First-principles data

WC gives CsYSe2 (P-3m1) an electron effective mass of 0.49 m_e.

r²SCAN predicts that Ca4Sn2Te3Se3 (C2/m) (remark: doubtful) has an electron effective mass of 0.30 m_e.

HSE06 gives CaCu2GeSe4 (I-42m) an electron effective mass of 0.19 m_e.

r²SCAN predicts that the indium aluminum nitride In4Al3N7 (R3m) has an electron effective mass of 0.13 m_e.

LDA predicts that LiNbO3-type magnesium titanate (R3c) (remark: doubtful) has an electron effective mass of 1.74 m_e.

r²SCAN predicts that Ga7As6Sb (I-4m2) has an electron effective mass of 0.04 m_e.

r²SCAN predicts that Zn6SSe2Te3 (P3m1) has an electron effective mass of 0.15 m_e.

TASK gives MgBaPH (P63mc) an electron effective mass of 0.41 m_e.

LDA predicts that SnGe2SiO8 (Immm) has an electron effective mass of 0.27 m_e.

AM05 predicts that CdCaOSe (P63mc) has an electron effective mass of 0.19 m_e.

r²SCAN gives the francium sodium indium fluoride Fr2NaInF6 (Fm-3m) an electron effective mass of 0.47 m_e.

LDA gives AlAsS3Se (P1) an electron effective mass of 0.52 m_e.

LDA predicts that GaInSSe (C2/m) has an electron effective mass of 0.26 m_e.

mBEEF gives Al2PBi (I-42d) (remark: doubtful) an electron effective mass of 0.34 m_e.

r²SCAN gives the francium yttrium telluride FrYTe2 (P63/mmc) an electron effective mass of 0.49 m_e.

r2SCAN+rVV10 gives W4S6TeSe (Cm) an electron effective mass of 0.54 m_e.

PBEsol predicts that CdZn5Te6 (R3m) has an electron effective mass of 0.08 m_e.

PBEsol predicts that RbNa2AgO2 (Pnnm) has an electron effective mass of 0.81 m_e.

r²SCAN gives the cesium cadmium arsenide CsCdAs (P4/nmm) an electron effective mass of 0.24 m_e.

LDA predicts that the cesium potassium indium chloride CsK2InCl6 (R3) has an electron effective mass of 0.77 m_e.

PBEsol gives InGaB4N6 (Cm) an electron effective mass of 0.41 m_e.

EV93 predicts that the potassium tin lead fluoride K2SnPbF6 (Pm) (remark: doubtful) has an electron effective mass of 0.91 m_e.

r2SCAN+rVV10 predicts that the lead cadmium telluride PbCd3Te4 (Cm) has an electron effective mass of 0.23 m_e.

r²SCAN gives Pb7S2SeTe4 (R3m) (remark: doubtful) an electron effective mass of 0.21 m_e.